Task: estimate the HSE06+D3 result for Cu₆Ge₂HI₇ in P3m1, #156.
Answer: atomic volume 25.0 Å^3/atom

Task: estimate the r2SCAN+rVV10 result for WTiO₄ in C2/m, #12.
Answer: atomic volume 10.6 Å^3/atom